Simulation summary

crystal & symmetry & case & method & remark & result \\
\hline
monoclinic V5S8 (pentavanadium octasulfide) & C2/m, #12 & Ta_V (site 2 of 3), 1 in every 10 substituted & DFT (PBEsol) & - & substitution energy -0.07 eV \\
B2 MnNi & Pm-3m, #221 & W_Mn, 12.5% W-doped & HISS & - & density of states N(E) averaged over approximately E_F ± 0.4 eV 0.150 states/eV per atom; spin polarization near the Fermi level 99.47 %; total spin moment m_s of the cell 39 μB; max. atomic spin moment m_s 4.222 μB \\
Al2TeSe & P3m1 & Ge substituting for Al (site 2 of 4), 1 in 16 & DFT-LDA & doubtful: it includes the strain energy of another functional's geometry & substitution energy 1.62 eV \\
hexagonal cadmium(II) telluride & - & Ta_Cd, 1 in every 18 substituted & TASK & doubtful: the moment doesn't fit the electron count, so bands are partly filled on this k-mesh & total spin moment m_s of the cell 2.763 μB; max. atomic spin moment m_s 1.792 μB \\
Hf4NbC2N3 & Cm & (010) surface, 4.5 Å film & HSE06 hybrid DFT & - & calculated band gap E_g 0.00 eV \\
tetragonal Co3Pd & I4/mmm, #139 & (100) surface, film thickness 5.4 Å & HISS & doubtful: the run may have ended in a false, metastable or unconverged electronic or spin state & vacuum work function 4.35 eV \\
orthorhombic LiAlSe2 (lithium aluminum diselenide) & Pna2_1, #33 & neutral V_Se (site 1 of 2), 32-atom simulation cell, with respect to the elemental phases & HSE06 hybrid DFT & - & formation energy 3.57 eV \\
tetragonal InN4Sc3 & I4/mmm, #139 & Si_In, 1 in every 4 substituted & r2SCAN meta-GGA & doubtful & total spin moment m_s of the cell 0.333 μB; max. atomic spin moment m_s 0.049 μB \\
MnPdTe4 & C2/m & (010) surface, 8.0 Å film & HSE06 hybrid DFT & - & vacuum work function 4.84 eV \\
CuAlI4 & I-4 & Si substituting for Al, 1 in 5 & DD-RSH-CAM & - & calculated width of the largest electronic gap close to E_F 1.943 eV; calculated gap between the highest occupied and lowest unoccupied levels 1.837 eV; total spin moment m_s of the cell 1 μB; max. atomic spin moment m_s 0.191 μB \\
tetragonal AlMn2Si & I4/mmm, #139 & (100) surface, film thickness 7.5 Å & DFT (PBEsol) & - & density of states N(E) averaged over approximately E_F ± 0.2 eV 0.742 states/eV per atom; spin polarization near the Fermi level -10.92 %; max. atomic spin moment m_s 2.692 μB \\
ThCu2P2 & P-3m1 & - & SevenNet-l3i5 (machine-learned potential) & - & formation enthalpy -0.78 eV per atom \\
W4Mo4Cr & Fmmm & - & PET-OMat-S (machine-learned potential) & - & formation enthalpy 0.03 eV per atom \\
Ca2SnO4 & Pbam & (100) surface, 5.7 Å film & HSE06 hybrid DFT & - & ionisation energy 6.16 eV \\
Ru2IrCo & P-6m2 & (11-20) surface, 4.0 Å film & DFT (PBEsol) & - & vacuum work function 4.69 eV \\
tetragonal AgCoCu4 & P4mm, #99 & (110) surface, film thickness 3.7 Å & HISS & - & vacuum work function 4.54 eV \\
GaAl7P4As4 & P1 & neutral O interstitial, 32-atom cell & DFT-LDA & - & calculated width of the largest electronic gap close to E_F 1.276 eV; calculated gap between the highest occupied and lowest unoccupied levels 1.276 eV \\
monoclinic Ga2In3P5 & C2, #5 & neutral V_In (site 2 of 2), 30-atom simulation cell, with respect to the elemental phases & DFT-LDA & doubtful: it includes the strain energy of another functional's geometry & formation energy 4.60 eV \\
hexagonal C2InNb4Ni & P-6m2, #187 & (11-20) surface, film thickness 4.7 Å & HISS & doubtful: it includes the strain energy of another functional's geometry & surface energy per unit area 2.49 J/m² \\
monoclinic CaIrMnO4 & P2/m, #10 & - & SevenNet-0 (machine-learned potential) & - & θ_D from the mean sound velocity 334.8 K \\
beta′-Mg9Si5 & - & - & DFT-LDA & - & density of states N(E) averaged over approximately E_F ± 0.4 eV 0.102 states/eV per atom \\
monoclinic CoCu6Ni3 & C2, #5 & - & EAM (force field) & - & VRH shear modulus G 65.29 GPa; isotropic Young's modulus in the Voigt–Reuss–Hill (VRH) scheme 167.9 GPa; highest Γ-point phonon frequency of the simulation cell 298.2 cm⁻¹; mixing energy relative to Co2Cu3 and Ni2Cu3 in the Immm structure 0.174 meV/atom; Poisson's ratio (Hill) 0.286; polycrystalline longitudinal elastic wave velocity v_l 4.945 km/s \\
hexagonal In2Ni6SbSn & P-6m2, #187 & neutral V_Ni (next to 3 In, 5 Ni and 3 Sn), 30-atom simulation cell, with respect to the elemental phases & HSE06 hybrid DFT & doubtful: it includes the strain energy of another functional's geometry & formation energy 0.79 eV \\
monoclinic Cu3F4H2O2 & P2_1/c, #14 & neutral V_O, 44-atom host supercell & HSE06 hybrid DFT & not the ground state & calculated gap between the highest occupied and lowest unoccupied levels 0.531 eV; total spin moment m_s of the cell 10 μB; max. atomic spin moment m_s 0.815 μB \\